crystal	symmetry	system	method	remark	result
orthorhombic C$_{4}$H$_{6}$I$_{2}$N$_{2}$Zn	Cmcm, orthorhombic	P = 2 GPa	r²SCAN+D3(BJ)	without LO-TO splitting	highest zone-center phonon 3182 cm⁻¹
monoclinic AsMg$_{6}$Pd$_{8}$Sb	P2/m, monoclinic	-	MS-B86bl	-	density of states within about 0.4 eV of the Fermi level 0.342 states/eV per atom